Calculated properties

OsReO6, 2D sheet by r2SCAN+rVV10 (remark: doubtful) → work function 6.03 eV